Computed values

Formula, Space group, Case, Theory, Remark, Result
antiperovskite Mg3NSb, -, at 6 GPa, HSE06, -, volume 15.4 Å³/atom
BaSiN2, "I-42d, tetragonal", -, PET-OMat-S (machine-learned potential), -, lowest optical phonon at the zone centre (negative if imaginary) 98.55 cm⁻¹
La2Ag3Al, "Cm, monoclinic", -, HSE06, -, volume 24.6 Å³/atom
In5NP4, R3m, -3% uniaxial strain along [0001], HISS, -, volume 22.7 Å³/atom
Pd4InGaAl4, C2/m, -1% uniaxial strain along [001], PBEsol, -, volume 16.5 Å³/atom
AgCuCdSnSeS3, "P1, triclinic", +3% equibiaxial strain in (010), PBEsol, without LO-TO splitting, highest zone-center phonon 300 cm-1
Mo3S2SeTe3, "Cm, monoclinic", -, HSE06+D3(BJ), -, calculated smallest direct gap 1.694 eV
CdZn4Te5, Imm2, -, SG4, -, formation energy -0.34 eV/atom